Calculated properties

* trigonal Sn$_{2}$AuCo$_{2}$ (space group P3m1, no. 156), under 3 GPa: hybrid DFT (HSE06) net magnetic moment μ 0.74 μ_B/atom
* Fe8Co2SnGe (space group I4/mmm): DFT (PBEsol) B$_{0}$ 200 GPa
* tetragonal Ga$_{2}$Al$_{4}$P$_{3}$Bi$_{3}$ (space group P$\bar{4}$m2, no. 115): M06-2X calculated bandgap 2.67 eV
* SrBi2ZrO6 (space group R3), at 4 GPa: DFT (r2SCAN) (remark: without LO-TO splitting) ω$_{max}$(Γ) 634 cm^-1
* β-silicon nitride: LDA (VWN) calculated bandgap 4.16 eV [experimental value: Si3N4 (amorphous): band gap = 5.0 eV (approximate value)]
* orthorhombic Co$_{2}$MnGd$_{2}$ (space group Immm, no. 71): DFT (PBEsol) net magnetic moment μ 2.23 μ_B/atom
* tetragonal InScYN$_{3}$ (space group I4mm, no. 107), (001)-plane biaxial strain: +1.6%, cell clamped out of plane: hybrid DFT (HSE06) calculated bandgap 1.77 eV
* orthorhombic V$_{2}$K$_{2}$Br$_{5}$Cl (space group Amm2, no. 38): HISS (remark: not the ground state) calculated bandgap 4.38 eV
* tetragonal Hf$_{2}$Ge (space group I4/mcm, no. 140), uniaxial [100] strain of +3%: hybrid DFT (HSE06) ΔE vs. the undeformed cell 10.94 meV per atom, uniaxial stress (tension positive) 6.261 GPa
* monoclinic PbSrBa$_{2}$S$_{4}$ (space group P2/m, no. 10): DFT (PBEsol) ΔE$_{f}$ -1.77 eV atom⁻¹
* tetragonal CdHfSc$_{2}$C (space group P4/mmm, no. 123): OFR2 calculated bandgap 0.00 eV
* monoclinic NbOCl$_{2}$Br (space group C2/m, no. 12): GW (G0W0 from r2SCAN) calculated bandgap 4.00 eV
* orthorhombic Zr$_{2}$ScN (space group Cmmm, no. 65): DFT (r2SCAN) electron-phonon resistivity at 300 K 27.7 μΩ·cm
* Zr2SiGeO8 (space group I-4m2), +2% biaxial strain in the (110) plane: DFT (r2SCAN) atomic volume 11.5 Å³/atom
* ZrSi2C3 (space group Imm2), -1.5% uniaxial strain along [010]: hybrid DFT (HSE06) atomic volume 12.0 Å³/atom
* trigonal Pb$_{2}$ZrS$_{5}$Se (space group P3m1, no. 156): DFT (LDA) ΔE$_{f}$ -0.60 eV atom⁻¹
* InGaSSe2 (space group Cc): DFT (r2SCAN) total (electronic + ionic) dielectric constant 10.7
* LaScNi2Sn2 (space group P-3m1), at 1 GPa: DFT (LDA) mean density of states in a window of roughly ±0.2 eV centred on E$_{F}$ 0.512 states/eV per atom
* tetragonal ZnAu$_{2}$Ni (space group P4mm, no. 99): DFT (PBEsol) calculated bandgap 0.00 eV
* tetragonal ZnBeS$_{2}$ (space group P$\bar{4}$m2, no. 115), +3% [001] uniaxial strain, lateral dimensions fixed: LAK ΔE vs. the undeformed cell 5.528 meV per atom, uniaxial stress (tension positive) 3.968 GPa
* tetragonal Sn$_{2}$YMg (space group P4/mmm, no. 123), [001]–[110] shear strain: +1.5%: hybrid DFT (HSE06) (remark: without LO-TO splitting) ω$_{max}$(Γ) 208 cm^-1
* tetragonal TiTa$_{2}$Mg (space group P4/mmm, no. 123): hybrid DFT (HSE06) (remark: without LO-TO splitting) ω$_{max}$(Γ) 261 cm^-1
* tetragonal MnCa$_{2}$O$_{2}$Cl$_{2}$ (space group I4/mmm, no. 139): DFT (LDA) calculated bandgap 0.00 eV
* Ag2Cu3Zn (space group P4/mmm): PET-OMat-S (machine-learned potential) C$_{44}$ 60.89 GPa, Hill-averaged Poisson ratio 0.385, aggregate compressional wave velocity V$_{P}$ 4.016 km/s, shear sound speed (polycrystalline) 1.736 km/s, Θ$_{D}$ (elastic) 241.1 K
* monoclinic Zn$_{2}$Pb$_{2}$Se$_{3}$Te (space group Cm, no. 8): HSEsol calculated bandgap 1.22 eV
* rhombohedral AlIn$_{3}$P$_{3}$Sb (space group R3m, no. 160), [0001]–[11$\bar{2}$0] shear strain: +2.25%: DFT (r2SCAN) lowest optical-branch frequency at the BZ center (negative for an imaginary mode) 34.59 cm^-1
* rhombohedral CsSr$_{2}$NaCl$_{6}$ (space group R3, no. 146): DFT (PBEsol) G$_{H}$ 7.18 GPa, Young's modulus (Voigt–Reuss–Hill average) 19.30 GPa, C$_{11}$ 29.98 GPa, C$_{12}$ 16.32 GPa, C$_{13}$ 16.68 GPa
* hexagonal TaVCN (space group P$\bar{6}$m2, no. 187): BLYP mean density of states in a window of roughly ±0.2 eV centred on E$_{F}$ 0.579 states/eV per atom, ⟨v$_{F}$⟩ 4.193 10⁵ m/s
* orthorhombic Pb$_{5}$Si$_{3}$ (space group Amm2, no. 38): HISS calculated bandgap 0.00 eV
* cubic Laves phase Ni$_{2}$La: r2SCAN+rVV10 mean density of states in a window of roughly ±0.2 eV centred on E$_{F}$ 0.562 states/eV per atom
* zinc-blende cadmium selenide: DFT (r2SCAN) (remark: without LO-TO splitting) ω$_{max}$(Γ) 164 cm^-1 [experimental value: zone-centre TO phonon = 169 cm⁻¹ (zincblende, 300 K)]
* tetragonal AlBiO$_{3}$ (space group P4mm, no. 99), under 5 GPa: WC calculated smallest direct gap 2.117 eV